First-principles data

When Bi2AlO5 (C2/c) is calculated with r2SCAN+rVV10, the D_calc is 7.57 g/cc, the energy relative to competing phases is 47 meV atom⁻¹ and the cohesion energy is 4.77 eV atom⁻¹.

We ran r2SCAN meta-GGA on hexagonal NbLuO3 (#193) and found that its D_calc is 8.13 g/cc, its energy relative to competing phases is 148 meV atom⁻¹ and its cohesion energy is 6.96 eV atom⁻¹.

We ran r2SCAN meta-GGA on FeGeSi (P4/nmm) and found that its D_calc is 6.44 g/cc, its energy relative to competing phases is 178 meV atom⁻¹, its cohesion energy is 4.41 eV atom⁻¹ and its DOS at the Fermi level is 0.24 per eV per atom.

We ran r2SCAN meta-GGA on tetragonal CuMn4Ge (#123) and found that its D_calc is 6.99 g/cc, its energy relative to competing phases is 69 meV atom⁻¹, its cohesion energy is 3.53 eV atom⁻¹ and its DOS at the Fermi level is 0.41 per eV per atom.